{"compound": "BaN4", "space_group": "Pnma", "method": "r2SCAN", "volume [Å³/atom]": 18.6}
{"compound": "Lu4ScRu3", "space_group": "No. 123", "method": "r2SCAN", "largest atomic moment [μB]": 0.65, "magnetisation [T]": 0.00, "size of the spin polarisation at Fermi level [%]": 0.00, "lead of parallel spins over the best other order [meV per magnetic atom]": -7}
{"compound": "RbKNaAlH2F4", "space_group": "No. 131", "method": "r2SCAN", "theoretical least direct gap [eV]": 6.39, "theoretical band gap with spin-orbit coupling [eV]": 6.30}
{"compound": "Ba2CaBi2", "space_group": "No. 36", "method": "r2SCAN+rVV10", "formation energy [eV/atom]": -1.15}
{"compound": "Y3Zr9Pt9Au3Sb16", "space_group": "No. 146", "method": "r2SCAN with independent particles and HSE06's gap", "spread of the onset of absorption between polarisations [eV]": 0.01, "electronic permittivity by independent particles": 24.04, "limiting solar efficiency of a film 30 nm thick [%]": 19.8, "absorption coefficient at 589 nm [per μm]": 68.65}
{"compound": "Ti3ZnN", "space_group": "Pm-3m", "method": "PBEsol", "net magnetic moment [μB/atom]": 0.00}
{"compound": "BaSm2PtO5", "space_group": "No. 127", "system": "temperature: 300", "method": "r2SCAN", "lattice thermal conductivity in its best direction at 300 K by the Boltzmann equation in r2SCAN [W/(m K)]": 3.67, "mean lattice thermal conductivity with one isotope of each element at 300 K by the Boltzmann equation in r2SCAN [W/(m K)]": 3.18, "share of the heat-carrying phonons' scattering that is by four-phonon collisions at 300 K by the Boltzmann equation in r2SCAN [%]": 11.0, "free path beyond which half of the heat is carried at 300 K by the Boltzmann equation in r2SCAN [nm]": 11.4, "lattice thermal conductivity along a at 300 K by the Boltzmann equation in r2SCAN [W/(m K)]": 2.90, "lattice thermal conductivity along b at 300 K by the Boltzmann equation in r2SCAN [W/(m K)]": 2.90}
{"compound": "zinc-blende BeTe", "method": "G0W0 with the Wannier-Mott model (from r2SCAN)", "remark": "with the binding by the Wannier-Mott model", "energy of the lowest direct exciton by G0W0 and the Bethe-Salpeter equation [eV]": 5.02}